When AlCuMg [Imma, orthorhombic] (at 20 GPa) is calculated with DFT-HSE06, the density of states within about 0.2 eV of the Fermi level is 0.175 states/eV per atom. We ran WC on CuLa [P63/mmc, hexagonal] (keeping the LaIr lattice) and found that its density of states within about 0.2 eV of the Fermi level is 1.317 states/eV per atom. We ran OFR2 on SeTi2 [P63/mmc, hexagonal] ((0001) plane strained biaxially by -3.6%) and found that its density of states within about 0.2 eV of the Fermi level is 0.511 states/eV per atom, its energy relative to the unstrained cell is 32.22 meV/atom and its mean in-plane stress, positive in tension is -8.602 GPa. We ran DFT-HSE06 on BaO3Sm2 [P-3m1, trigonal] (keeping the BaLa2O3 lattice) (remark: doubtful: the cell isn't fully relaxed) and found that its density of states within about 0.2 eV of the Fermi level is 0.803 states/eV per atom, its spin polarisation near the Fermi level is 82.63 % and its largest spin moment on one atom is 5.370 μB. When LiBaN [P42/mmc] is calculated with DFT (LDA), the density of states within about 0.2 eV of the Fermi level is 0.107 states/eV per atom. When Mo3P [Pm-3n, cubic] is calculated with optB88-vdW (remark: doubtful), the density of states within about 0.2 eV of the Fermi level is 0.558 states/eV per atom. When HfIr2Mg [Fm-3m, cubic] is calculated with DFT-PBEsol, the density of states within about 0.2 eV of the Fermi level is 0.095 states/eV per atom, the Drude plasma energy (mean over directions) is 1.934 eV and the resistivity times mean free path, ρλ (mean over directions) is 76.72 10⁻¹⁶ Ω m². When AgCa [Cmcm, orthorhombic] is calculated with DFT-PBEsol, the density of states within about 0.2 eV of the Fermi level is 0.573 states/eV per atom and the mean Fermi velocity is 5.688 10⁵ m/s. When AlO6Sr2Ti [Fm-3m, cubic] (keeping the Sr2ZrAlO6 lattice) is calculated with DFT-r2SCAN, the density of states within about 0.2 eV of the Fermi level is 0.459 states/eV per atom. When ordered Hf0.25Ti0.75P [Pm-3m, cubic] (keeping the HfZr3P4 lattice) is calculated with DFT (LDA), the density of states within about 0.2 eV of the Fermi level is 0.712 states/eV per atom. We ran DFT-HSE06 on Mn2Ni3RuSc2 [Fmmm, orthorhombic] and found that its density of states within about 0.2 eV of the Fermi level is 0.142 states/eV per atom, its spin polarisation near the Fermi level is 67.16 % and its largest spin moment on one atom is 4.200 μB. We ran DFT-r2SCAN on AuBr2Cl2K2 [Cmmm, orthorhombic] (-1.5% (001) biaxial strain, out-of-plane dimension fixed) and found that its density of states within about 0.2 eV of the Fermi level is 0.433 states/eV per atom, its energy relative to the unstrained cell is 1.623 meV/atom and its mean in-plane stress, positive in tension is -0.627 GPa.